DFT results

We ran DFT (r2SCAN) on NiRh2AlC [P4/mmm] and found that its density ρ is 8.361 g/cm³, its average nearest-neighbor distance is 2.100 Å, its unit-cell parameter a is 4.011 Å, its c lattice constant is 3.747 Å and its ⟨d⟩ from the Al site to its 12 NNs is 2.775 Å.

We ran DFT (r2SCAN) on Mg2Hg2SSe3 [P3m1] (on the lattice of Cd2Hg2SSe3) and found that its lowest zone-center optical phonon frequency (negative if imaginary) is 22.61 1/cm.